Simulation summary

Within r2SCAN+rVV10, ZnSb$_2$F$_8$ [C2/m] is found to have a number of 3d electrons per zinc atom in filled states of 10, a barycentre of the filled part of the Zn 3d band referenced to the valence band edge E$_v$ of -3.76 eV, a number of 5s electrons per antimony atom in filled states of 1.7, a barycentre of the filled part of the Sb 5s band referenced to the valence band edge E$_v$ of -5.09 eV, a number of 5p electrons per antimony atom in filled states of 1.1 and a barycentre of the filled part of the Sb 5p band referenced to the valence band edge E$_v$ of -4.15 eV. Ac$_4$AlTe$_3$ [Pm$\bar{3}$m] was studied in r2SCAN+rVV10, where its number of 3p electrons per aluminum atom in filled states equals 2.3, its mean energy of the filled aluminum 3p states measured from the Fermi level equals -1.02 eV, its number of 6d electrons per actinium atom in filled states equals 2.2, its number of 5f electrons per actinium atom in filled states equals 0.3, its mean energy of the filled actinium 5f states measured from the Fermi level equals -3.10 eV and its number of 5s electrons per tellurium atom in filled states equals 1.5. Bi$_2$FeTiO$_6$ [P2$_1$/c] was studied in r2SCAN+U, where its number of 6s electrons per bismuth atom in filled states equals 1.8, its barycentre of the filled part of the Bi 6s band referenced to the valence band edge E$_v$ equals -9.08 eV, its number of 6p electrons per bismuth atom in filled states equals 1.3, its barycentre of the filled part of the Bi 6p band referenced to the valence band edge E$_v$ equals -4.90 eV, its number of 3d electrons per iron atom in filled states equals 6.2 and its barycentre of the filled part of the Fe 3d band referenced to the valence band edge E$_v$ equals -3.35 eV. SrLa$_2$WO$_7$ [P2$_1$/c] was studied in r²SCAN, where its number of 2p electrons per oxygen atom in filled states equals 4.9 and its barycentre of the filled part of the O 2p band referenced to the valence band edge E$_v$ equals -1.90 eV. Ba3Ag4Ge2 [C2/m] was studied in r²SCAN, where its number of 5p electrons per barium atom in filled states equals 6.0, its mean energy of the filled barium 5p states measured from the Fermi level equals -13.72 eV, its number of 4d electrons per silver atom in filled states equals 9.9, its mean energy of the filled silver 4d states measured from the Fermi level equals -4.78 eV, its number of 4s electrons per germanium atom in filled states equals 1.7 and its mean energy of the filled germanium 4s states measured from the Fermi level equals -7.88 eV. Ra2MnTaO6 [I4/mmm] was studied in r2SCAN+U, where its number of 3d electrons per manganese atom in filled states equals 4.9, its barycentre of the filled part of the Mn 3d band referenced to the valence band edge E$_v$ equals -3.59 eV, its number of 5d electrons per tantalum atom in filled states equals 2.4, its barycentre of the filled part of the Ta 5d band referenced to the valence band edge E$_v$ equals -3.62 eV, its number of 2p electrons per oxygen atom in filled states equals 5.1 and its barycentre of the filled part of the O 2p band referenced to the valence band edge E$_v$ equals -2.27 eV. CaLa$_2$Sn$_5$ [Cmcm] was studied in r²SCAN, where its number of 5p electrons per tin atom in filled states equals 2.7 and its mean energy of the filled tin 5p states measured from the Fermi level equals -2.70 eV. Gd(OH)2Cl [P21/m] was studied in r²SCAN, where its number of 5d electrons per gadolinium atom in filled states equals 1.1, its barycentre of the filled part of the Gd 5d band referenced to the valence band edge E$_v$ equals -2.55 eV, its number of 4f electrons per gadolinium atom in filled states equals 7.1, its barycentre of the filled part of the Gd 4f band referenced to the valence band edge E$_v$ equals -2.47 eV, its number of 2p electrons per oxygen atom in filled states equals 4.9 and its barycentre of the filled part of the O 2p band referenced to the valence band edge E$_v$ equals -2.55 eV. Within r2SCAN+rVV10, CsRbP3 [Fmmm] is found to have a number of 5p electrons per cesium atom in filled states of 6.0, a barycentre of the filled part of the Cs 5p band referenced to the valence band edge E$_v$ of -9.68 eV, a number of 4p electrons per rubidium atom in filled states of 6.0, a barycentre of the filled part of the Rb 4p band referenced to the valence band edge E$_v$ of -11.86 eV, a number of 3p electrons per phosphorus atom in filled states of 3.8 and a barycentre of the filled part of the P 3p band referenced to the valence band edge E$_v$ of -3.46 eV. La$_2$Pt$_5$Ga$_3$ [Ibam] was studied in r²SCAN, where its number of 5d electrons per lanthanum atom in filled states equals 2.0, its mean energy of the filled lanthanum 5d states measured from the Fermi level equals -2.93 eV, its number of 4f electrons per lanthanum atom in filled states equals 0.2, its mean energy of the filled lanthanum 4f states measured from the Fermi level equals -2.20 eV, its number of 5d electrons per platinum atom in filled states equals 8.9 and its mean energy of the filled platinum 5d states measured from the Fermi level equals -3.52 eV. LuCuSn [P63mc] was studied in r²SCAN, where its number of 5s electrons per tin atom in filled states equals 1.3, its mean energy of the filled tin 5s states measured from the Fermi level equals -8.19 eV, its number of 5p electrons per tin atom in filled states equals 3.3 and its mean energy of the filled tin 5p states measured from the Fermi level equals -2.95 eV. Mg$_2$IrGa$_3$ [P6$_3$/mmc] was studied in r²SCAN, where its number of 5d electrons per iridium atom in filled states equals 8.3, its mean energy of the filled iridium 5d states measured from the Fermi level equals -2.86 eV, its number of 4s electrons per gallium atom in filled states equals 1.1, its mean energy of the filled gallium 4s states measured from the Fermi level equals -7.08 eV, its number of 4p electrons per gallium atom in filled states equals 2.7 and its mean energy of the filled gallium 4p states measured from the Fermi level equals -4.00 eV. Within r2SCAN+rVV10, C$_{12}$H$_{18}$Br$_2$N$_2$O$_2$ [P$\bar{1}$] is found to have a number of 2p electrons per carbon atom in filled states of 2.8, a barycentre of the filled part of the C 2p band referenced to the valence band edge E$_v$ of -5.41 eV, a number of 1s electrons per hydrogen atom in filled states of 0.6, a barycentre of the filled part of the H 1s band referenced to the valence band edge E$_v$ of -6.02 eV, a number of 2p electrons per oxygen atom in filled states of 5.0 and a barycentre of the filled part of the O 2p band referenced to the valence band edge E$_v$ of -3.59 eV. Mg$_2$Pd$_2$Si [C2/c] was studied in r²SCAN, where its number of 4d electrons per palladium atom in filled states equals 9.5, its mean energy of the filled palladium 4d states measured from the Fermi level equals -3.78 eV, its number of 3p electrons per silicon atom in filled states equals 3.4 and its mean energy of the filled silicon 3p states measured from the Fermi level equals -3.66 eV. Ba2Mg4GaSi3 [P-4m2] was studied in r²SCAN, where its number of 5p electrons per barium atom in filled states equals 6.0, its mean energy of the filled barium 5p states measured from the Fermi level equals -13.36 eV, its number of 4s electrons per gallium atom in filled states equals 1.6, its mean energy of the filled gallium 4s states measured from the Fermi level equals -5.60 eV, its number of 4p electrons per gallium atom in filled states equals 2.8 and its mean energy of the filled gallium 4p states measured from the Fermi level equals -1.80 eV. Nb$_2$Ni$_2$Al [Cmmm] was studied in r²SCAN, where its number of 4d electrons per niobium atom in filled states equals 4.4, its mean energy of the filled niobium 4d states measured from the Fermi level equals -2.40 eV, its number of 3d electrons per nickel atom in filled states equals 8.8, its mean energy of the filled nickel 3d states measured from the Fermi level equals -2.22 eV, its number of 3p electrons per aluminum atom in filled states equals 2.3 and its mean energy of the filled aluminum 3p states measured from the Fermi level equals -3.22 eV. Within r2SCAN+rVV10, K$_2$PoBr$_6$ [P2$_1$/c] is found to have a number of 3p electrons per potassium atom in filled states of 6.0, a barycentre of the filled part of the K 3p band referenced to the valence band edge E$_v$ of -11.96 eV, a number of 6p electrons per polonium atom in filled states of 2.7, a number of 4p electrons per bromine atom in filled states of 5.5 and a barycentre of the filled part of the Br 4p band referenced to the valence band edge E$_v$ of -1.20 eV. Within r²SCAN, AgZn$_3$Ga$_4$ [C2/m] is found to have a number of 4d electrons per silver atom in filled states of 9.8, a mean energy of the filled silver 4d states measured from the Fermi level of -5.61 eV, a number of 3d electrons per zinc atom in filled states of 10, a mean energy of the filled zinc 3d states measured from the Fermi level of -7.94 eV, a number of 4s electrons per gallium atom in filled states of 1.3 and a mean energy of the filled gallium 4s states measured from the Fermi level of -5.84 eV. Ba$_2$AgAuP$_2$ [P$\bar{6}$m2] was studied in r2SCAN+rVV10, where its number of 5p electrons per barium atom in filled states equals 6.0, its mean energy of the filled barium 5p states measured from the Fermi level equals -13.89 eV, its number of 4d electrons per silver atom in filled states equals 9.8, its mean energy of the filled silver 4d states measured from the Fermi level equals -5.41 eV, its number of 5d electrons per gold atom in filled states equals 9.7 and its mean energy of the filled gold 5d states measured from the Fermi level equals -5.19 eV. Y2IrZn [Amm2] was studied in r²SCAN, where its number of 4d electrons per yttrium atom in filled states equals 2.1, its mean energy of the filled yttrium 4d states measured from the Fermi level equals -2.08 eV, its number of 5d electrons per iridium atom in filled states equals 8.2, its mean energy of the filled iridium 5d states measured from the Fermi level equals -2.43 eV, its number of 3d electrons per zinc atom in filled states equals 9.9 and its mean energy of the filled zinc 3d states measured from the Fermi level equals -7.48 eV. Within r2SCAN+rVV10, Sr$_2$Sn$_2$As$_2$P [C2/m] is found to have a number of 5s electrons per tin atom in filled states of 1.5, a mean energy of the filled tin 5s states measured from the Fermi level of -7.87 eV, a number of 5p electrons per tin atom in filled states of 2.4, a number of 4s electrons per arsenic atom in filled states of 1.7, a mean energy of the filled arsenic 4s states measured from the Fermi level of -10.96 eV and a number of 4p electrons per arsenic atom in filled states of 4.2. ScZr$_3$N [Pm$\bar{3}$m] was studied in r²SCAN, where its number of 3d electrons per scandium atom in filled states equals 1.7, its mean energy of the filled scandium 3d states measured from the Fermi level equals -0.99 eV, its number of 4d electrons per zirconium atom in filled states equals 3.0, its mean energy of the filled zirconium 4d states measured from the Fermi level equals -1.65 eV, its number of 2p electrons per nitrogen atom in filled states equals 4.1 and its mean energy of the filled nitrogen 2p states measured from the Fermi level equals -4.54 eV. Within r²SCAN, Y3Pt2Si3 [Cmcm] is found to have a number of 4d electrons per yttrium atom in filled states of 2.1, a mean energy of the filled yttrium 4d states measured from the Fermi level of -2.83 eV, a number of 5d electrons per platinum atom in filled states of 8.9, a mean energy of the filled platinum 5d states measured from the Fermi level of -4.09 eV, a number of 3p electrons per silicon atom in filled states of 3.0 and a mean energy of the filled silicon 3p states measured from the Fermi level of -3.21 eV. Within r²SCAN, La$_6$TaO$_{12}$ [R$\bar{3}$] is found to have a number of 2p electrons per oxygen atom in filled states of 4.8 and a mean energy of the filled oxygen 2p states measured from the Fermi level of -1.42 eV.